Simulation summary

With rev-vdW-DF2, we obtain for the reaction Mo(CO)6* → Mo(CO)5* + CO* on Si-terminated tetragonal MoSi2(112) precovered with 2.4 Cl per nm² (1.65 nm² cell) a Mo-C distance in the transition state (breaking bond) of 2.48 Å, a magnitude of the transition state's imaginary frequency (rigid slab) of 100 cm-1, a net Bader charge on the adsorbate in the transition state of -1.94 e and a zero-point correction to the forward barrier of -0.06 eV. Calculations on the reaction H2O(g) → OH* + H* (dissociative adsorption; OH goes to the In atom and H to the P atom) at the two atoms of one dimer (bare In and bare P) on mixed-dimer (2×4) reconstruction of clean InP(001) (2.77 nm² cell) with HSE06-D3(BJ)//r2SCAN+rVV10 (remark: r2SCAN+rVV10 missed its lab check on barriers) yield an activation barrier (from the adsorbed state) of 0.97 eV, a transition-state energy (relative to the separated reactants) of 0.41 eV and a reverse barrier of 0.79 eV. With r2SCAN+rVV10, we obtain for the reaction Al(Me2amd)2* + F* + H(Me2amd)(g) → Al(Me2amd)3* + HF(g) (Me2amd = N,N'-dimethylacetamidinate) at a top Al atom (originally bonded to 5 F) on five-coordinate site of α-AlF$_3$(01-12) (1.92 nm² cell) (remark: not checked against measurements; a state may be metastable) a reaction energy of the ligand's uptake of 0.88 eV. Calculations on a shorted capacitor of polar (Pca21) HfO2 (111) between Pt(111) electrodes (6 cation planes thick, fcc Pt strained to fit the film, abrupt single-domain model, polarization counted from cubic fluorite) with PBEsol on r2SCAN+rVV10 geometries (remark: the same calculation in HSE06 missed its lab check; an electrode reconstructed) yield an electron barrier (interface that the polarization points away from) of 2.37 eV, an electron barrier (interface that the polarization points toward) of 2.47 eV, a hole barrier (interface that the polarization points away from) of 2.01 eV and a hole barrier (interface that the polarization points toward) of 1.91 eV. With transition-state theory on r2SCAN-D4//PBE0-D3(BJ), we obtain for the gas-phase reaction In(NMe2)3 → InH(NMe2)2 + MeN=CH2 (remark: not checked against measurements) a log10 of the high-pressure rate constant in s⁻¹ (200 °C) of -2.7, a log10 of the high-pressure rate constant in s⁻¹ (300 °C) of 0.1 and a log10 of the high-pressure rate constant in s⁻¹ (400 °C) of 2.1. With r2SCAN meta-GGA, we obtain for an O atom (bonded to 3 Ga; 3.57 Å from the defect) at an O vacancy (charge +2; the missing O was bonded to 3 Ga; nearest metals Ga at 2.3 Å, Ga at 2.4 Å, Ga at 2.7 Å, Ga at 3.0 Å and Ga at 3.3 Å) in a-Ga$_2$O$_3$ (remark: not checked against measurements; a learned potential made the glass; without the cell's charged background, about 0.2 eV higher per unit of positive charge; with the core hole its sign may differ) an initial-state O 1s binding-energy shift (relative to its element's mean in the defect-free film) of 0.98 eV and an initial-state O 1s binding-energy shift (relative to the same atom without the defect) of 0.13 eV. Calculations on an O atom (neighbours Ga at 1.84 Å (which has 4 O), Ga at 1.88 Å (3 O), Zn at 1.99 Å (4 O); 2.9 Å from the defect) at an O vacancy (charge +1; the missing O was bonded to 2 Ga and 1 Zn; nearest metals Ga at 1.7 Å, Ga at 2.2 Å, Ga at 3.1 Å, Zn at 3.3 Å and Zn at 3.4 Å) in amorphous indium gallium zinc oxide with an atomic ratio of In:Ga:Zn = 1:1:2 with HSE06 on r2SCAN geometries (remark: a learned potential made the glass; this form is never the stable one in HSE06) yield a net s spin on the atom (in its PAW sphere) of 0.012 electrons and a net p spin on the atom (in its PAW sphere) of 0.054 electrons. With HSE06 hybrid DFT, we obtain for an O vacancy near the interface of amorphous SiO2 on amorphous InGaZnO4 (model 2) (5.2 Å into the amorphous InGaZnO4 from interface 1, at a site bonded to 1 Ga + 1 In + 2 Zn, Fermi level at the VBM of amorphous InGaZnO4, against O2 molecules) (remark: one site in one model; not checked against measurements) a formation energy (charge 0) of 3.58 eV. Calculations on the gas-phase reaction IrO3 → IrO2 + O with rev-vdW-DF2//PBE0-D3(BJ) (remark: not checked against measurements) yield a reaction enthalpy at 298 K of 498.8 kJ/mol. Calculations on the band of the O-C stretch of CH3 bonded to O (mixed with the rock of CH3 bonded to O; the higher in wavenumber of 2 such; one mode per cell) at the reacting site after the step O-H* + Hf(OMe)4 → O-Hf(OMe)3* + MeOH on hydroxylated (-111)-oriented monoclinic HfO$_2$ surface with 2.3 × 10¹⁴ terminal and 2.3 × 10¹⁴ bridging OH per cm² (1.3 nm² cell) with rev-vdW-DF2 (remark: not checked against measurements; the product may have lower forms) yield an infrared intensity (per cell, field normal to the surface) of 300 km/mol. With ωB97M-V//ωB97X-D3(BJ), we obtain for the unimolecular decomposition of the free C$_2$F$_3$I cation to F + CF$_2$CI⁺ (parent molecule: trifluoroiodoethylene) (remark: not checked against measurements) a dissociation energy at 0 K of 4.57 eV. Calculations on the gas-phase dissociative electron attachment e⁻ + Zr(NMe2)2 → Zr(NMe2)⁻ + NMe2 with B2GP-PLYP-D3(BJ)//ωB97X-D3(BJ) (remark: not checked against measurements; a ground state's spin is unsure; spin-contaminated) yield a thermochemical threshold energy at 0 K of 3.53 eV.